Calculations on ZnGePSb (I2$_{1}$2$_{1}$2$_{1}$, No. 24) (in the ZnSnPSb lattice) with HSE yield a calculated bandgap energy of 0.26 eV. With PBE0@PBE, we obtain for HfSnS$_{4}$ (Imma, No. 74) ((010) plane strained biaxially by -0.75%) a calculated bandgap energy of 1.61 eV. With BLYP, we obtain for NbSiO$_{4}$ (P2, No. 3) a calculated bandgap energy of 0.00 eV. With rSCAN, we obtain for Pb$_{2}$BiTaO$_{6}$ (Amm2, No. 38) a calculated bandgap energy of 1.87 eV. With GGA-PBE, we obtain for Na$_{5}$LiS$_{6}$ (Amm2, No. 38) ((010) plane strained biaxially by +2.4%) a calculated bandgap energy of 0.67 eV. With SCAN, we obtain for TaS$_{4}$ (P4/mcc, No. 124) a calculated bandgap energy of 0.00 eV. Experimentally, unstrained GeO2 (rutile, P42/mnm) has a band gap of 4.6 eV. With HSE06@PBE, we obtain for argutite (germanium dioxide) (+2% equibiaxial strain in (100), other strain components zero) a calculated bandgap energy of 2.36 eV. Calculations on TiSi$_{2}$O$_{6}$ (C222, No. 21) ((100) plane strained biaxially by -2.25%) with HSEsol yield a calculated bandgap energy of 6.07 eV. With PBE0@PBE, we obtain for TaNbO$_{5}$ (Pm, No. 6) a calculated bandgap energy of 4.31 eV. With PBE0, we obtain for SnZnSSe (P$\bar{6}$m2, No. 187) a calculated bandgap energy of 2.05 eV. In the lab, unstrained PtS2 (P-3m1) shows a band gap of 0.95 eV (layer-type structure). Calculations on platinum disulfide (P$\bar{3}$m1, No. 164) ((0001) plane strained biaxially by +1.6%) with PBE+SOC yield a calculated bandgap energy of 0.00 eV. With GGA-PBE, we obtain for TaV4CN4 (P3m1) a calculated bandgap energy of 0.00 eV. When unstrained WO3 (P21/c) is measured, the band gap is 2.8 eV (approximate). Calculations on tetragonal tungsten trioxide (P4/nmm, No. 129) ((001) plane strained biaxially by +0.75%) with HSE06@PBE yield a calculated bandgap energy of 2.18 eV. Calculations on Zr$_{3}$CN$_{2}$ (C2/m, No. 12) with AM05 yield a calculated bandgap energy of 0.00 eV. Calculations on Hf$_{2}$Sn$_{2}$S$_{5}$Se$_{3}$ (Pm, No. 6) with rev-vdW-DF2 yield a calculated bandgap energy of 0.00 eV. With PBE0@PBE, we obtain for Sn$_{2}$Ge$_{3}$S$_{2}$Te$_{3}$ (Cm, No. 8) (-1.6% [010] uniaxial strain) a calculated bandgap energy of 1.19 eV. Calculations on Al$_{5}$InGa$_{2}$P$_{2}$As$_{6}$ (Pm, No. 6) with GGA-PBEsol yield a calculated bandgap energy of 1.18 eV. With PBE0, we obtain for rhombohedral bismuth ferrite (R3c, No. 161) a calculated bandgap energy of 4.01 eV. With LDA, we obtain for Ga$_{5}$P$_{2}$Bi$_{3}$ (Imm2, No. 44) ((100) plane strained biaxially by -1.5%) a calculated bandgap energy of 0.00 eV. With GGA-PBEsol, we obtain for Al2PAs (R3m) a calculated bandgap energy of 1.25 eV. Calculations on Rb$_{5}$AgSe$_{3}$ (P$\bar{6}$2m, No. 189) with r²SCAN yield a calculated bandgap energy of 1.20 eV. Calculations on CeOS (F$\bar{4}$3m, No. 216) with r2SCAN+D3(BJ) yield a calculated bandgap energy of 1.32 eV. Calculations on WMoSe6 (P4/mmm) with optB88-vdW yield a calculated bandgap energy of 0.00 eV. Calculations on Ga$_{3}$AlP$_{2}$As$_{2}$ (Cm, No. 8) (-1.5% [001] uniaxial strain) with HSEsol yield a calculated bandgap energy of 1.88 eV.